compound & case & theory & remark & E_onset (O K-edge, σ = 0.25 Mb) [eV] & centroid energy of the O K-edge absorption spectrum between 528 and 548 eV [eV] & X-ray absorption peak energy Ep (O K edge, 1st of 4 peaks) [eV] & photon energy of O K-edge absorption peak 2 of 4 [eV] & O K-edge absorption peak energy (3rd of 4 peaks) [eV] & 4th peak energy in O K-XANES (of 4 peaks) [eV] \\
\hline
amorphous In-Ga-Zn oxide (In:Ga:Zn = 5:1:3) & O atom (neighbours Zn at 1.98 Å (which has 4 O), In at 2.08 Å (5 O), In at 2.12 Å (5 O)), defect-free, quenched sample 4, 1 eV broadening, energy scale calibrated to ZnO's measured peak & LAK with a full core hole on r2SCAN geometries & such values missed their lab check; a learned potential made the glass & 530.94 & 538.06 & 532.9 & 534.6 & 538.6 & 544.4 \\